First-principles data

Compound	Space group	Case	Method	Remark	Result
ScIrH6	R-3m	-	r²SCAN	-	ΔHf -0.3 eV atom⁻¹
CuFe(CO3)2	P-1	-	r2SCAN+U+rVV10	-	ΔHf -1.4 eV atom⁻¹
Mg2CrAu	C2/m	-	r²SCAN	-	ΔHf -0.2 eV atom⁻¹
CrRuO4	P2/c	-	r2SCAN+U	-	maximum local moment m_max 2.25 Bohr magnetons; magnetization 0.00 T; energy advantage of parallel spin alignment over the best alternative arrangement -221 meV per magnetic atom
CrZrSe3F	C2/m	-	r2SCAN+rVV10	-	mass density 5.42 g/cc; signed distance to the hull of all other phases (positive above) 125 meV atom⁻¹; atomization energy per atom 4.78 eV atom⁻¹
La2MgSiO6	R-3	-	r²SCAN	-	atomic volume 11 Å3/atom
Pd5Ag2Si3	P2_1/m	spin-paired calculation	r²SCAN	-	atomic volume 15 Å3/atom
Co3AuO6	P2/m	-	r2SCAN+U	-	mass density 5.97 g/cc; signed distance to the hull of all other phases (positive above) 134 meV atom⁻¹
MgSb5	C2/m	-	r2SCAN+rVV10	-	ΔHf 0.0 eV atom⁻¹
MgSc2ZrO6	R3	-	diffusion Monte Carlo on cohesion (with LDA's fixed nodes, against r2SCAN)	-	diffusion Monte Carlo correction to the cohesive energy -0.04 eV atom⁻¹
Y4As2Se3	C2	-	r2SCAN+rVV10	-	magnetization M 0.0 μB per atom
AgCrVO4	P-1	-	r2SCAN+U	-	mass density 4.90 g/cc; signed distance to the hull of all other phases (positive above) 121 meV atom⁻¹
Ca7Cd25Al16As16S32	R3m	-	r2SCAN+rVV10	-	magnetization M 0.0 μB per atom
CuBS2	P-4m2	-	r²SCAN	-	mass density 4.07 g/cc; signed distance to the hull of all other phases (positive above) 95 meV atom⁻¹; atomization energy per atom 4.35 eV atom⁻¹
LuNbO3	Pbcm	-	r2SCAN+rVV10	-	mass density 8.69 g/cc; signed distance to the hull of all other phases (positive above) -50 meV atom⁻¹; atomization energy per atom 7.33 eV atom⁻¹
CaMgTe2	R-3m	-	r2SCANh	-	computed minimum direct energy gap 3.58 eV; mass density 4.54 g/cc; signed distance to the hull of all other phases (positive above) 53 meV atom⁻¹
Cu3MoO6	P-1	-	r²SCAN	-	maximum local moment m_max 0.67 Bohr magnetons; magnetization 0.00 T; energy advantage of parallel spin alignment over the best alternative arrangement -38 meV per magnetic atom
TcNiSi2	Pnma	-	r²SCAN	-	mass density 6.90 g/cc; signed distance to the hull of all other phases (positive above) 30 meV atom⁻¹; atomization energy per atom 5.58 eV atom⁻¹; density of states at the Fermi level 0.32 per eV per atom
Ba2Ca2Sb2O	I4/mmm	-	SCAN	-	ΔHf -1.8 eV atom⁻¹
BaSnNbN3	P21/c	-	r2SCAN+rVV10	-	computed Eg 0.6 eV
ErNi2ScO5	P-1	-	r2SCAN+U	-	atomic volume 11 Å3/atom
BaMgAsF	P63mc	-	HSE	-	computed Eg 2.4 eV
Li2Ca2NdLuF12	P3	-	r2SCAN0	-	ΔHf -4.2 eV atom⁻¹
Mn7C	C2/m	-	r²SCAN	-	atomic volume 13 Å3/atom
GeTaWS7	P-1	-	r2SCAN+rVV10	-	computed Eg 0.0 eV
Pd9Pb(131) slab	Cmmm	-	r²SCAN	-	work function Φ 4.7 eV
In2WN4	Imma	-	r²SCAN	-	mass density 8.50 g/cc; signed distance to the hull of all other phases (positive above) 75 meV atom⁻¹; atomization energy per atom 4.74 eV atom⁻¹
Au2Hf2O5	C2/m	-	r²SCAN	-	ΔHf -2.4 eV atom⁻¹
Li2Ru2B3	I4/mmm	-	r²SCAN	-	magnetization M 0.0 μB per atom
Er2Fe14Co3	P63/mmc	-	r²SCAN	4f moments left out	maximum local moment m_max 2.92 Bohr magnetons; magnetization 1.89 T; modulus of the electron spin polarization P(EF) 48 %; energy advantage of parallel spin alignment over the best alternative arrangement 140 meV per magnetic atom
ZnSn2Sb2	C2/m	(31-1) surface	r2SCAN+rVV10	-	work function Φ 4.8 eV
MnGaB	Cmcm	-	r²SCAN	-	magnetization M 0.0 μB per atom